Computed values

Calculations on gaseous ZrCl(NH2)2 (name: diamidochlorozirconium) with r²SCAN-D4//ωB97X-D3(BJ) (remark: not checked against measurements) yield a vertical ionization energy of 6.50 eV, an adiabatic ionization energy of 6.41 eV, a vertical electron affinity of 0.18 eV, an adiabatic electron affinity of 0.30 eV and an anion vertical detachment energy of 0.43 eV.
Calculations on gaseous Rh(C5Me5)(CO) (name: carbonyl(pentamethylcyclopentadienyl)rhodium) with ωB97M-V//ωB97X-D3(BJ) (remark: not checked against measurements; a ground state's spin is unsure) yield a vertical ionization energy of 6.21 eV, an adiabatic ionization energy of 5.94 eV, a vertical electron affinity of 0.80 eV and an adiabatic electron affinity of 1.20 eV.
Calculations on gaseous MoCl(CO)3 (name: tricarbonylchloromolybdenum) with ωB97M-V//ωB97X-D3(BJ) (remark: not checked against measurements) yield a vertical ionization energy of 8.68 eV, an adiabatic ionization energy of 8.14 eV, a vertical electron affinity of 2.87 eV, an adiabatic electron affinity of 3.22 eV and an anion vertical detachment energy of 3.63 eV.
Calculations on gaseous LuS (name: lutetium monosulfide) with PBE0-D3(BJ)//ωB97X-D3(BJ) (remark: not checked against measurements) yield a vertical ionization energy of 6.97 eV, an adiabatic ionization energy of 6.95 eV, a vertical electron affinity of 1.70 eV, an adiabatic electron affinity of 1.77 eV and an anion vertical detachment energy of 1.80 eV.
With CCSD(T)//ωB97X-D3(BJ), we obtain for gaseous LaI3 (name: lanthanum triiodide) a vertical ionization energy of 9.53 eV.
With r²SCAN-D4//ωB97X-D3(BJ), we obtain for gaseous GeH(NH2) (name: amidohydridogermanium) (remark: not checked against measurements) a vertical ionization energy of 8.96 eV, an adiabatic ionization energy of 8.61 eV, an adiabatic electron affinity of 0.29 eV and an anion vertical detachment energy of 0.53 eV.
With r²SCAN-D4//ωB97X-D3(BJ), we obtain for gaseous Pt(MeCp) (name: (methylcyclopentadienyl)platinum) (remark: not checked against measurements) a vertical ionization energy of 7.17 eV, a vertical electron affinity of 1.18 eV and an adiabatic electron affinity (the anion is rearranged) of 1.33 eV.
With B2GP-PLYP-D3(BJ)//ωB97X-D3(BJ), we obtain for gaseous SiF3I (name: trifluoroiodosilane) a vertical ionization energy of 10.72 eV and an adiabatic ionization energy of 10.28 eV.
Calculations on gaseous GeH2I (name: iodogermyl radical) with ωB97M-V//ωB97X-D3(BJ) (remark: not checked against measurements) yield a vertical ionization energy of 8.48 eV, an adiabatic ionization energy of 7.69 eV and an adiabatic electron affinity of 2.55 eV.
Calculations on gaseous InMe2(NMe2) (name: (dimethylamido)dimethylindium) with B2GP-PLYP-D3(BJ)//ωB97X-D3(BJ) (remark: not checked against measurements) yield a vertical ionization energy of 7.47 eV, an adiabatic ionization energy of 6.95 eV, an adiabatic electron affinity of 0.26 eV and an anion vertical detachment energy of 1.00 eV.
Calculations on gaseous AlH(OMe)2 (name: hydridodimethoxoaluminium) with ωB97M-V//ωB97X-D3(BJ) (remark: not checked against measurements) yield a vertical ionization energy of 10.35 eV and an adiabatic ionization energy of 9.72 eV.
With ωB97M-V//ωB97X-D3(BJ), we obtain for gaseous Co(O2CH)2 (name: bis(formato)cobalt) (remark: not checked against measurements) a vertical ionization energy of 10.42 eV, an adiabatic ionization energy of 9.64 eV, a vertical electron affinity of 0.60 eV, an adiabatic electron affinity (the anion is rearranged) of 1.42 eV and an anion vertical detachment energy (the anion is rearranged) of 2.70 eV.
Calculations on gaseous ZrH4 (name: zirconium tetrahydride) with ωB97M-V//ωB97X-D3(BJ) (remark: not checked against measurements) yield a vertical ionization energy of 10.98 eV, an adiabatic ionization energy (the cation is rearranged) of 8.24 eV, a vertical electron affinity of 0.70 eV, an adiabatic electron affinity of 0.99 eV and an anion vertical detachment energy of 1.19 eV.
With B2GP-PLYP-D3(BJ)//ωB97X-D3(BJ), we obtain for gaseous GeH3(OSiMe3) (name: (trimethylsiloxy)germane) (remark: not checked against measurements) a vertical ionization energy of 9.99 eV and an adiabatic ionization energy of 9.02 eV.
Calculations on gaseous HfF2(NH2) (name: amidodifluorohafnium) with ωB97M-V//ωB97X-D3(BJ) (remark: not checked against measurements) yield a vertical ionization energy of 7.39 eV, an adiabatic ionization energy of 7.14 eV, a vertical electron affinity of 0.75 eV, an adiabatic electron affinity of 0.79 eV and an anion vertical detachment energy of 1.04 eV.
With PBE0-D3(BJ)//ωB97X-D3(BJ), we obtain for gaseous WCl4(OH) (name: tetrachloro(hydroxo)tungsten) (remark: not checked against measurements) a vertical ionization energy of 8.61 eV, an adiabatic ionization energy of 8.31 eV, a vertical electron affinity of 2.79 eV, an adiabatic electron affinity of 3.04 eV and an anion vertical detachment energy of 3.36 eV.
With ωB97M-V//ωB97X-D3(BJ), we obtain for gaseous MoCl3(NCMe) (name: (acetonitrile)trichloromolybdenum) (remark: not checked against measurements) a vertical ionization energy of 7.95 eV, an adiabatic ionization energy of 7.04 eV, a vertical electron affinity of 1.32 eV, an adiabatic electron affinity of 2.30 eV and an anion vertical detachment energy of 2.85 eV.
With CCSD(T)//ωB97X-D3(BJ), we obtain for gaseous Ti(OH) (name: hydroxotitanium) (remark: not checked against measurements; a ground state's spin is unsure) a vertical ionization energy of 6.55 eV, an adiabatic ionization energy of 6.48 eV, a vertical electron affinity of 0.86 eV and an adiabatic electron affinity of 0.92 eV.
With B2GP-PLYP-D3(BJ)//ωB97X-D3(BJ), we obtain for gaseous GeCl2(CO) (name: carbonyldichlorogermanium) (remark: not checked against measurements) a vertical ionization energy of 10.04 eV, an adiabatic ionization energy of 9.46 eV, a vertical electron affinity of 0.50 eV, an adiabatic electron affinity of 1.34 eV and an anion vertical detachment energy of 1.94 eV.
Calculations on gaseous Ti(NMe2)4 (name: tetrakis(dimethylamido)titanium (TDMAT)) with B2GP-PLYP-D3(BJ)//ωB97X-D3(BJ) (remark: not checked against measurements; spin-contaminated) yield a vertical ionization energy of 7.41 eV.
With CCSD(T)//ωB97X-D3(BJ), we obtain for gaseous NbO(OMe)2 (name: dimethoxooxoniobium) (remark: not checked against measurements) a vertical ionization energy of 7.38 eV, an adiabatic ionization energy of 7.09 eV, a vertical electron affinity of 0.77 eV, an adiabatic electron affinity of 0.94 eV and an anion vertical detachment energy of 0.98 eV.
With B2GP-PLYP-D3(BJ)//ωB97X-D3(BJ), we obtain for gaseous GaPhCl2 (name: dichloro(phenyl)gallium) (remark: not checked against measurements) a vertical ionization energy of 9.68 eV, an adiabatic ionization energy of 9.37 eV, a vertical electron affinity of 0.19 eV, an adiabatic electron affinity of 1.23 eV and an anion vertical detachment energy of 2.43 eV.
Calculations on gaseous LaH (name: lanthanum monohydride) with CCSD(T)//ωB97X-D3(BJ) (remark: not checked against measurements; not a one-electron transition, so may not be a spectrum's first strong band) yield a vertical ionization energy of 5.62 eV.
With ωB97M-V//ωB97X-D3(BJ), we obtain for gaseous Zn(Me-amd)2 (name: bis(N,N'-dimethylacetamidinato)zinc) (remark: not checked against measurements) a vertical ionization energy of 7.16 eV and an adiabatic ionization energy of 6.94 eV.